Compound; Space group; System; Method; Adsorption energy of whole NH3 in r2SCAN [eV]
Al₁₁HgMg₁₇ (110) surface; Cm; -; r2SCAN meta-GGA; -0.91
Hf₂GeAs₃ (001) surface; P-4m2; -; r2SCAN meta-GGA; -0.76
Sc4As3S; Cmmm; (010) surface; r2SCAN meta-GGA; -0.97
TiCu₂Te₃ (100) surface; C2/m; -; r2SCAN meta-GGA; -0.75
AlInZr (116) surface; I4₁/amd; -; r2SCAN meta-GGA; -1.14
Mn3Ni5; Cmmm; (221) surface; r2SCAN meta-GGA; -0.83
fcc Ca; Fm-3m; (111) surface; r2SCAN meta-GGA; -0.72
Sc5TiN6; C2/m; (131) surface; r2SCAN meta-GGA; -0.67
antiperovskite AlGd₃C (100) surface; -; -; r2SCAN meta-GGA; -0.65
Ga₃NiZr₂ (20-1) surface; Cm; -; r2SCAN meta-GGA; -1.24
Zn₅Eu (11-21) surface; P6/mmm; -; r2SCAN meta-GGA; -0.90
TaTi₄C₄ (001) surface; I4/m; -; r2SCAN meta-GGA; -1.06
Nb₃HfC₄ (01-18) surface; R-3m; -; r2SCAN meta-GGA; -0.95
Ga₂NiGd (010) surface; Cmcm; -; r2SCAN meta-GGA; -0.94
Ta₂Tb₂C₃ (001) surface; C2/m; -; r2SCAN meta-GGA; -0.92
SrTi2Bi2O; P4/mmm; (001) surface; r2SCAN meta-GGA; -0.73
MgCaGe (001) surface; P4/nmm; -; r2SCAN meta-GGA; -0.75
Nb₅Ba₂O₉ (001) surface; P4/mmm; -; r2SCAN meta-GGA; -0.56
Tm₃Dy₂S₆ (10-1) surface; C2/m; -; r2SCAN meta-GGA; -1.04
PbTh (001) surface; I4₁/amd; -; r2SCAN meta-GGA; -0.96
AlY₃ (100) surface; Pm-3m; -; r2SCAN meta-GGA; -0.93
HfNbC2; R-3m; (10-14) surface; r2SCAN meta-GGA; -0.92
Ga₅Sr₆N (10-14) surface; R-3c; -; r2SCAN meta-GGA; -0.75
ordered YSe₀.₇₅S₀.₂₅ (01-18) surface; R-3m; -; r2SCAN meta-GGA; -0.93